Computed values

At the r2SCANh level, BiFeO6Sr2 in P21/c shows a band gap by r2SCANh of 1.63 eV and an excess of the least direct gap over the band gap by r2SCANh of 0.11 eV.
According to r2SCAN+rVV10, Mn2Te5V in P-1 has a density of 6.37 g/cm³, an energy above competing phases of 31 meV/atom, a cohesive energy of 3.52 eV/atom and a states at Fermi level of 0.41 per eV per atom.
According to r2SCAN+U, norbergite-type BFe3O6 has a largest atomic moment of 3.89 μB, a magnetisation of 0.00 T and a lead of parallel spins over the best other order of -199 meV per magnetic atom.
At the r2SCAN level, Mg4PS4Sc in Cm shows a volume of 18.1 Å³/atom.
At the PBEsol level, HfO6RuY in P-31c shows a bulk modulus of 158 GPa.
At the r2SCAN+rVV10 level, Cu2MgS5Y2 in I4/mmm shows a density of 4.06 g/cm³, an energy above competing phases of 110 meV/atom, a cohesive energy of 4.95 eV/atom and a states at Fermi level of 0.31 per eV per atom.
According to r2SCAN, GeO6Y2Zn in I-42m has a formation energy of -2.71 eV/atom.
According to r2SCAN, Cr4GaGeC2 in P-6m2 has a volume of 11.9 Å³/atom.
According to PET-MAD, harmonic, on a structure that the potential relaxed and DFT didn't, B4Ga2LaNb3 in P2/c has a lowest optical phonon at Γ (negative if imaginary) by a learned potential of -58 cm⁻¹, a highest phonon at Γ without the LO shift by a learned potential of 751 cm⁻¹, a lowest phonon among the waves that double the cell (negative if imaginary) by a learned potential of -58 cm⁻¹, a most imaginary phonon (negative, or 0 if there is none) by a learned potential of -58 cm⁻¹ and a top of the phonon spectrum by a learned potential of 762 cm⁻¹.
At the r2SCAN+U level, CoNiO4Y in Pmmn shows a calculated least direct gap of 2.19 eV.
According to diffusion Monte Carlo on cohesion (with LDA's fixed nodes, against r2SCAN), Ca14I14Li6P6S in P-3 has a correction by diffusion Monte Carlo to the cohesive energy of -0.05 eV per atom.
At the r2SCAN level, Be2InSi2N5 in Pc shows a density of 4.61 g/cm³, an energy above competing phases of 66 meV/atom and a cohesive energy of 5.40 eV/atom.
At the r2SCAN level, As2AuCl2Cu5Li6O in P4/mmm shows a volume of 14.2 Å³/atom.
According to r2SCAN+U, CuSiO3 in Pmc21 has a bulk modulus of 45 GPa.
According to r2SCAN, BaMgMoO5 in P212121 has a magnetic moment of 0.00 μB/atom.
At the r2SCAN level, InN5Y4 in R-3m shows a density of 6.31 g/cm³, an energy above competing phases of 33 meV/atom and a cohesive energy of 5.84 eV/atom.
According to r2SCAN+rVV10, Cl4LuSc in P-3m1 has a volume of 23.1 Å³/atom.
According to r2SCAN+U, Cu2NiCl6 in C2/m has a largest atomic moment of 1.67 μB, a magnetisation of 0.00 T and a lead of parallel spins over the best other order of -2 meV per magnetic atom.
At the r2SCAN+rVV10 level, AlTaWO7 in P21/c shows a volume of 10.7 Å³/atom.
According to r2SCAN+U, Co2Fe6O20P3V in Pm has a density of 4.20 g/cm³ and an energy above competing phases of 16 meV/atom.
According to r2SCAN, CdHfLi2MgO5 in C2 has a formation energy of -2.58 eV/atom.
At the r2SCAN+rVV10 level, FeNdTe3 in C2/m (remark: 4f moments left out) shows a magnetic moment of 0.00 μB/atom.
According to r2SCAN, Cu3O3Sc in C2221 has a magnetic moment of 0.00 μB/atom.
According to HSE06, Ca2In2N4Sr in C2/m has a magnetic moment of 0.00 μB/atom.
At the r2SCAN level, Ni2B in Fddd shows a magnetic moment of 0.00 μB/atom.
According to r2SCAN+U+rVV10, Bi2FeO6Pd in Pc has a largest atomic moment of 3.88 μB, a magnetisation of 0.00 T, a size of the spin polarisation at Fermi level of 0.00 % and a lead of parallel spins over the best other order of -125 meV per magnetic atom.
At the r2SCAN level, lanthanum aluminum oxide in C2/c shows a shear modulus of 59 GPa and a Young's modulus of 152 GPa.
At the r2SCAN+rVV10 level, BiCuK2(310) in Cmcm shows a surface energy of 0.33 J/m2.
At the r2SCAN+rVV10 level, Bi2Si2Zn in P3 shows a volume of 25.7 Å³/atom.
At the r2SCAN level, CsTi3Bi5 in P6/mmm shows a bulk modulus of 26 GPa.
At the r2SCAN+U level, CoO6PdZr in Pca21 (remark: the magnetic order is undecided) shows a largest atomic moment of 0.42 μB, a magnetisation of 0.13 T, a size of the spin polarisation at Fermi level of 100 % and a lead of parallel spins over the best other order of 0.0 meV per magnetic atom.
At the r2SCAN level, HfNNi2 in Cmcm shows a volume of 11.3 Å³/atom.